(112̄0) LiVSe₂ surface in No. 160, film 16.8 angstroms in thickness
functional: PBEsol
theoretical band gap: 0.28 eV

MgCoO₃ in No. 148
functional: optPBE-vdW
remark: doubtful: it includes the strain energy of another functional's geometry
formation energy per atom: -1.86 eV atom⁻¹

CrGaSe3 in P21/m
functional: HISS
total magnetic moment per atom: 0.60 Bohr magnetons per atom

TiPdTe4 in P-3m1
functional: r2SCAN+SOC
DOS within ~0.4 eV of EF: 0.600 states/eV per atom

Fe₄Ni₃ in No. 160
functional: PBEsol
remark: without LO-TO splitting
highest optical phonon frequency at Γ: 334 1/cm

TiCoPdGa in F-43m
functional: PBEsol+DMFT
long-time d-shell moment in the paramagnet (maximum over sites): 0.734 μB
largest instantaneous d-shell moment m_inst: 1.582 μB

HfMoSb in No. 139
functional: TPSS
DOS within ~0.4 eV of EF: 0.387 states/eV per atom

Ir4Rh5Ni in P4/mmm
functional: MACE-MPA-0 (machine-learned potential)
cell volume per atom: 14.0 Å^3/atom

BeZnTe2 in I-42d
functional: r2SCAN+SOC
cell volume per atom: 25.4 Å^3/atom

(112̄0) ZnInAsSe surface in No. 160, film 12.5 angstroms in thickness
functional: HSE06
ionization potential: 5.67 eV

Sr4ZnCdO6 in C2/m
functional: HSE06
theoretical band gap: 2.08 eV

GaAl₃B₂P₆ in No. 5, Si_P defect (next to 2 Al and 2 B), 1/18 substitution
functional: LDA
remark: doubtful: it includes the strain energy of another functional's geometry
substitutional energy: 1.69 eV